[r²SCAN+rVV10] PuHICl (R3m): distance to the convex hull = 4 meV/atom, atomization energy per atom = 3.75 eV per atom, D_calc = 6.96 g cm⁻³, formation energy per atom including spin-orbit coupling = -1.525 eV per atom
[DFT-r2SCAN] Fe₃Ir (P2/m): Fe 3d PDOS per atom integrated over occupied states = 6.7, occupied Fe 3d band center relative to the Fermi level = -2.85 eV, Ir 5d PDOS per atom integrated over occupied states = 8.1, occupied Ir 5d band center relative to the Fermi level = -3.54 eV
[DFT-HSE06] Rb2Ag2SrCl6 (C2/m): computed minimum vertical gap between the valence and conduction bands = 4.46 eV, computed band gap in the presence of spin-orbit coupling = 4.35 eV
[r²SCAN+U+rVV10] Cs₂RbCr₂Br₇ (I4/mmm): Cs 5p PDOS per atom integrated over occupied states = 6.0, occupied Cs 5p band center relative to the Fermi level = -8.52 eV, Rb 4p PDOS per atom integrated over occupied states = 6.0, occupied Rb 4p band center relative to the Fermi level = -11.07 eV, Cr 3d PDOS per atom integrated over occupied states = 4.7, occupied Cr 3d band center relative to the Fermi level = -2.31 eV
[DFT-r2SCAN] KGa₃Br₈ (C2/m): r²SCAN bandgap excluding SOC = 3.45 eV
[r²SCAN+U] Sr₂CoPtO₆ (P1̄): Co 3d PDOS per atom integrated over occupied states = 6.8, occupied Co 3d band center relative to the Fermi level = -5.16 eV, Pt 5d PDOS per atom integrated over occupied states = 7.3, occupied Pt 5d band center relative to the Fermi level = -4.72 eV, O 2p PDOS per atom integrated over occupied states = 5.1, occupied O 2p band center relative to the Fermi level = -2.89 eV
[DFT-r2SCAN] ScCoAl₄ (Pmma): average volume per atom = 15.8 Å³ per atom
[r²SCAN+rVV10] TlInS₂ (C2/c): density-of-states mass of conduction electrons = 0.28 m_e, conduction band effective density of states N_c at room temperature = 3.7e+18 cm^-3, spacing of the two lowest CBs = 0.15 eV, hole eff. mass = 0.44 m_e, valence-band density-of-states effective mass = 0.50 m_e, valence band effective density of states N_v at room temperature = 8.8e+18 cm^-3
[DFT-r2SCAN] NiAuZn₃ (P2₁/m): average Bader volume of Ni = 13.1 Å³, average Bader volume of Au = 19.3 Å³, average Bader volume of Zn = 12.1 Å³
[DFT-r2SCAN] Mg₈IrGa₂ (C2/m): average volume per atom = 19.4 Å³ per atom
[GW (G0W0@r²SCAN)] YBO₂Te (Cmc2₁): computed band gap = 2.95 eV
[DFT-r2SCAN] SrRuAs₂ (P4/nmm): mean atoms-in-molecules (AIM) charge on Sr = 1.42 e, mean atoms-in-molecules (AIM) charge on Ru = -0.21 e, mean atoms-in-molecules (AIM) charge on As = -0.61 e